Calculated properties

r2SCAN meta-GGA gives a (100) slab of NbW₂Mo₃ (C2/m, no. 12) (9.5 Å film) a workfunction of 4.05 eV.

r2SCAN meta-GGA predicts that a (010) slab of NiCu₅ (C2/m, no. 12) (3.8 Å film) has a workfunction of 4.61 eV.

DFT (PBEsol) predicts that a (100) slab of orthorhombic NiGe (8.0 Å film) has a workfunction of 4.71 eV.

DFT-LDA gives a (112̄0) slab of InGaAsSb (R3m, no. 160) (6.4 Å film) a workfunction of 4.97 eV.

DFT (PBEsol) predicts that a (112̄0) slab of HfTaN₂ (P6̄m2, no. 187) (7.5 Å film) has a workfunction of 4.17 eV.

DFT-LDA gives a (001) slab of Cu (14.3 Å film) a workfunction of 4.96 eV. Experiment gives it a work function of 4.59 eV (fcc, single crystal, (001) face).

DFT-LDA gives a (100) slab of ThRhSi₃ (I4mm, no. 107) (8.5 Å film) a workfunction of 4.10 eV.

r2SCAN meta-GGA gives a freestanding sheet of orthorhombic CuTe (1 layer) a workfunction of 4.66 eV.

DFT (PBEsol) gives a (100) slab of AgCu₂Sn (Pmn2₁, no. 31) (8.9 Å film) a workfunction of 4.60 eV.

DFT (PBE) gives a (100) slab of NbSiAs (P4/nmm, no. 129) (8.7 Å film) a workfunction of 4.52 eV.

PBE+D3(BJ) gives a freestanding sheet of HfZrSe₂Te₂ (Pm, no. 6) (1 layer) a workfunction of 4.76 eV.

DFT-LDA gives the (110) surface of IrNi2Cu (Pmmm) (6.4 Å film) (remark: doubtful) a workfunction of 5.47 eV.

r2SCAN meta-GGA gives a (001) slab of TiSi₂ (about 11 Å thick) a workfunction of 3.65 eV.

DFT (PBEsol) predicts that a (110) slab of PtNiZn₂ (about 9 Å thick ({101} on the underlying tetragonal axes), with Co for the outermost Ni) has a workfunction of 4.95 eV.

rSCAN predicts that a (110) slab of CuZn (about 8 Å thick, with Ag for the outermost Cu) has a workfunction of 4.60 eV.

DFT (PBE) gives the (010) surface of TiMo2 (Fmmm) (11.4 Å film) a workfunction of 4.49 eV.

r2SCAN meta-GGA gives a (101̄0) slab of HfCr₂ (P6₃/mmc, no. 194) (13.0 Å film) a workfunction of 3.69 eV.

DFT (PBEsol) predicts that a (101) slab of MnGa (about 9 Å thick ({111} on the underlying cubic axes)) has a workfunction of 4.62 eV.

DFT-LDA predicts that a (10-10) film of FeSe (about 10 Å thick) has a workfunction of 5.05 eV.

DFT-LDA predicts that a (100) slab of Hf₃Ge₂ (P4/mbm, no. 127) (10.7 Å film) has a workfunction of 4.11 eV.

r2SCAN meta-GGA gives a (100) slab of VO₂ (about 11 Å thick, with Se for the outermost O) a workfunction of 5.42 eV.

revPBE gives a (112̄0) slab of CdMnTe₂ (P3̄m1, no. 164) (6.2 Å film) a workfunction of 4.63 eV.

DFT (PBE) predicts that a (0001) slab of CrSi2-type TaGe₂ (6.8 Å film) has a workfunction of 4.33 eV.

DFT (PBE) gives the (11-20) surface of PtTe (R-3m) (4.0 Å film) a workfunction of 4.50 eV.

PW91 gives a (001) slab of rock salt InN (7.1 Å film) a workfunction of 4.37 eV.

DFT (PBEsol) gives a (100) slab of Bi₂O₂Se (I4/mmm, no. 139) (5.8 Å film) a workfunction of 4.28 eV.

DFT (PBEsol) gives a (010) slab of TiMo (Cmmm, no. 65) (6.9 Å film) a workfunction of 4.78 eV.

DFT (PBEsol) gives a (101̄0) slab of Nb₂C (about 8 Å thick, with Ta for the outermost Nb) a workfunction of 3.74 eV.

DFT (PBEsol) predicts that the (10-10) surface of RuCu (R-3m) (3.8 Å film) has a workfunction of 4.72 eV.

DFT (PBEsol) predicts that a (010) slab of orthorhombic InS (Pnnm, no. 58) (21.3 Å film) has a workfunction of 4.38 eV.

optB88-vdW predicts that a (001) slab of CoP (about 11 Å thick) has a workfunction of 5.27 eV.

DFT-LDA gives a (100) slab of CoNiSi₄ (Pmmn, no. 59) (5.7 Å film) a workfunction of 5.09 eV.